First-principles data

ordered BeSn0.5Si0.5Sb2 [I-4]
functional: DFT-r2SCAN
magnetic moment per atom: 0.00 μB/atom

Hg2CuBSe4 [I-4]
functional: DFT-HSE06
magnetic moment per atom: 0.00 μB/atom

Ga4GeSb2Te [I-4]
functional: DFT-r2SCAN
Debye-averaged speed of sound: 2.76 km/s
maximum sound velocity over all directions: 4.50 km/s
minimum acoustic velocity v_min over all propagation directions: 2.12 km/s
longitudinal acoustic impedance of the polycrystalline aggregate: 23.1 MRayl
Cahill minimum thermal conductivity κ_min at 300 K: 0.54 W/mK

CaSc2O4 [Pnma]
functional: DFT-r2SCAN
lattice thermal conductivity along the a axis at 300 K from the Boltzmann transport equation with r2SCAN: 4.84 W/mK
r2SCAN lattice thermal conductivity κL in the b direction at 300 K from the phonon Boltzmann equation: 11.49 W/mK
κph ∥ c (300 K, BTE, r2SCAN): 4.78 W/mK
cutoff MFP giving half of the total lattice thermal conductivity at 300 K by the BTE with the r2SCAN meta-GGA: 20.1 nm
Tr(κL)/3 of the isotopically pure material at 300 K (BTE, r2SCAN functional): 7.07 W/mK
Γ_4ph/Γ_total of heat-carrying phonons at 300 K (r2SCAN, BTE): 8.9 %